Simulation summary

Crystal, Symmetry, Functional, Result
NiSeO2, C2, r2SCAN+U+rVV10, effective mass of holes in the b direction 1.4 mₑ; hole band mass in a direction inclined at 15° to [001] 5.1 mₑ; hole effective mass at 15° from the normal to the bc plane 16 mₑ
AgO, I41/a, r2SCAN, valence-band hole effective mass within the ab plane 1.2 mₑ; c-axis hole effective mass 1.9 mₑ
triclinic PtAuF6, P-1, r2SCAN, hole mass mh at 17 degrees from [111] 6.8 mₑ; hole mass mh at 26 degrees from [01−1] 8.0 mₑ; hole effective mass at 25° from the normal to the bc plane 12 mₑ
Ag2MgSnS4, I-4, r2SCAN, valence-band hole effective mass within the ab plane 1.6 mₑ; c-axis hole effective mass 0.82 mₑ
monoclinic ZnTa2O6, C2/m, r2SCAN, hole band mass in a direction inclined at 2° to [001] 1.1 mₑ; effective mass of holes in the b direction 3.0 mₑ; hole effective mass at 2° from the normal to the bc plane 4.7 mₑ
MgMn2Fe2(PO4)4, P1, r2SCAN+U, hole mass mh at 5 degrees from [1−10] 38 mₑ
ureyite (NaCrSi2O6), -, r2SCAN+U, effective mass of holes in the b direction 3.4 mₑ; effective mass of holes at 17° to the ab-plane normal 4.9 mₑ; effective hole mass along a direction 17° from the a axis 10 mₑ
orthorhombic Cs5ScO4, Pmmn, r2SCAN+rVV10, mh* (∥ a) 1.9 mₑ; c-axis hole effective mass 3.9 mₑ; effective mass of holes in the b direction 9.3 mₑ